formula	functional	remark	energy of reaction with all species adsorbed separately [eV]
dissociation of adsorbed CHNH into adsorbed HCN and H on Pt(111)	r2SCAN+rVV10//rev-vdW-DF2	not checked against measurements	0.48